{"compound": "K2NiF4-type caesium tetrachlorocadmate", "method": "DD-r2SCANH with spin-orbit coupling", "excess of the least direct gap over the band gap by DD-r2SCANH [eV]": 0.47}
{"compound": "Cu2AlBS4", "space_group": "I-4", "method": "DD-r2SCANH with spin-orbit coupling", "excess of the least direct gap over the band gap by DD-r2SCANH [eV]": 0.00}
{"compound": "LuSF", "space_group": "P4/nmm, tetragonal", "method": "DD-r2SCANH with spin-orbit coupling", "excess of the least direct gap over the band gap by DD-r2SCANH [eV]": 0.00}
{"compound": "ScCuS₂", "space_group": "P3m1, trigonal", "method": "DD-r2SCANH with spin-orbit coupling", "excess of the least direct gap over the band gap by DD-r2SCANH [eV]": 0.70}
{"compound": "Ra2BaTeO6", "space_group": "Fm-3m", "method": "DD-r2SCANH with spin-orbit coupling", "excess of the least direct gap over the band gap by DD-r2SCANH [eV]": 0.00}
{"compound": "AgCs₂ICl₆", "space_group": "I4/mmm, tetragonal", "method": "DD-r2SCANH with spin-orbit coupling", "excess of the least direct gap over the band gap by DD-r2SCANH [eV]": 0.07}
{"compound": "NiMgSrH₄", "space_group": "P2₁3, cubic", "method": "DD-r2SCANH with spin-orbit coupling", "excess of the least direct gap over the band gap by DD-r2SCANH [eV]": 0.09}
{"compound": "α-tristrontium phosphate", "method": "DD-r2SCANH with spin-orbit coupling", "excess of the least direct gap over the band gap by DD-r2SCANH [eV]": 0.15}